Calculated properties

We ran r2SCAN+rVV10 on SrAc2S4 (I-42d) and found that its energy spacing of the two uppermost valence bands is 0.00 eV.

We ran r2SCAN on KRuAsO6 (P312) and found that its energy spacing of the two uppermost valence bands is 1.48 eV.